* protonolysis reaction IrF6(g) + CH3CH2OH(g) → Ir(CH3CH2O)F5(g) + HF(g): transition-state theory with Eckart tunneling on PW6B95-D3(BJ)//ωB97X-D3(BJ) (remark: the same calculation in ωB97M-V missed its lab check on rates; strong spin-orbit coupling is left out) log10 of the high-pressure-limit rate constant (cm³ molecule⁻¹ s⁻¹) at 100 °C -24.2, log10 of the high-pressure-limit rate constant (cm³ molecule⁻¹ s⁻¹) at 200 °C -21.7, log10 of the high-pressure-limit rate constant (cm³ molecule⁻¹ s⁻¹) at 300 °C -20.1, log10 of the high-pressure-limit rate constant (cm³ molecule⁻¹ s⁻¹) at 400 °C -18.9
* gas-phase protolysis Ir(EtCp)(CO)2 + HI → IrI(CO)2 + EtCpH, EtCpH: 1-ethylcyclopentadiene: transition-state theory with Eckart tunneling on r²SCAN-D4//ωB97X-D3(BJ) (remark: the same calculation in ωB97M-V missed its lab check on rates) log10 of the high-pressure-limit rate constant (cm³ molecule⁻¹ s⁻¹) at 100 °C -24.2, log10 of the high-pressure-limit rate constant (cm³ molecule⁻¹ s⁻¹) at 200 °C -22.1, log10 of the high-pressure-limit rate constant (cm³ molecule⁻¹ s⁻¹) at 300 °C -20.6, log10 of the high-pressure-limit rate constant (cm³ molecule⁻¹ s⁻¹) at 400 °C -19.6
* the gas-phase silylation MoBr4 + SiHCl3 → Mo(SiCl3)Br3 + HBr: transition-state theory with Eckart tunneling on ωB97M-V//ωB97X-D3(BJ) (ωB97X-V for some structures) (remark: not checked against measurements) log10 of the high-pressure-limit rate constant (cm³ molecule⁻¹ s⁻¹) at 100 °C -35.5, log10 of the high-pressure-limit rate constant (cm³ molecule⁻¹ s⁻¹) at 200 °C -31.0, log10 of the high-pressure-limit rate constant (cm³ molecule⁻¹ s⁻¹) at 300 °C -28.1, log10 of the high-pressure-limit rate constant (cm³ molecule⁻¹ s⁻¹) at 400 °C -26.0
* metathesis reaction BCl2CH3 + Al(CH3)3 → BCl(CH3)2 + Al(CH3)2Cl in the gas phase: transition-state theory with Eckart tunneling on ωB97M-V//ωB97X-D3(BJ) (remark: not checked against measurements; overstated, as the saddle lies below the reactants) log10 of the high-pressure-limit rate constant (cm³ molecule⁻¹ s⁻¹) at 100 °C -14.7, log10 of the high-pressure-limit rate constant (cm³ molecule⁻¹ s⁻¹) at 200 °C -14.7, log10 of the high-pressure-limit rate constant (cm³ molecule⁻¹ s⁻¹) at 300 °C -14.6, log10 of the high-pressure-limit rate constant (cm³ molecule⁻¹ s⁻¹) at 400 °C -14.6
* the gas-phase ligand exchange SiH3N(CH3)2 + SnCl4 → SiH2ClN(CH3)2 + SnHCl3: transition-state theory with Eckart tunneling on PBE0-D3(BJ)//ωB97X-D3(BJ) (remark: not checked against measurements) log10 of the high-pressure-limit rate constant (cm³ molecule⁻¹ s⁻¹) at 100 °C -25.4, log10 of the high-pressure-limit rate constant (cm³ molecule⁻¹ s⁻¹) at 200 °C -23.2, log10 of the high-pressure-limit rate constant (cm³ molecule⁻¹ s⁻¹) at 300 °C -21.7, log10 of the high-pressure-limit rate constant (cm³ molecule⁻¹ s⁻¹) at 400 °C -20.7
* protonolysis reaction Al(C2H5)2F(g) + HF(g) → Al(C2H5)F2(g) + C2H6(g): transition-state theory with Eckart tunneling on ωB97M-V//ωB97X-D3(BJ) (remark: this method missed its lab check on rates; overstated, as the saddle lies below the reactants) log10 of the high-pressure-limit rate constant (cm³ molecule⁻¹ s⁻¹) at 100 °C -10.6, log10 of the high-pressure-limit rate constant (cm³ molecule⁻¹ s⁻¹) at 200 °C -11.1, log10 of the high-pressure-limit rate constant (cm³ molecule⁻¹ s⁻¹) at 300 °C -11.5, log10 of the high-pressure-limit rate constant (cm³ molecule⁻¹ s⁻¹) at 400 °C -11.7
* protonolysis reaction VCl4(g) + CH3OH(g) → V(CH3O)Cl3(g) + HCl(g): transition-state theory with Eckart tunneling on r²SCAN-D4//ωB97X-D3(BJ) (remark: the same calculation in ωB97M-V missed its lab check on rates) log10 of the high-pressure-limit rate constant (cm³ molecule⁻¹ s⁻¹) at 100 °C -14.2, log10 of the high-pressure-limit rate constant (cm³ molecule⁻¹ s⁻¹) at 200 °C -14.0, log10 of the high-pressure-limit rate constant (cm³ molecule⁻¹ s⁻¹) at 300 °C -13.8, log10 of the high-pressure-limit rate constant (cm³ molecule⁻¹ s⁻¹) at 400 °C -13.7
* metathesis reaction SiBr(CH3)3 + Al(CH3)3 → Si(CH3)4 + Al(CH3)2Br in the gas phase: transition-state theory with Eckart tunneling on r²SCAN-D4//ωB97X-D3(BJ) (remark: not checked against measurements) log10 of the high-pressure-limit rate constant (cm³ molecule⁻¹ s⁻¹) at 100 °C -28.1, log10 of the high-pressure-limit rate constant (cm³ molecule⁻¹ s⁻¹) at 200 °C -25.4, log10 of the high-pressure-limit rate constant (cm³ molecule⁻¹ s⁻¹) at 300 °C -23.6, log10 of the high-pressure-limit rate constant (cm³ molecule⁻¹ s⁻¹) at 400 °C -22.3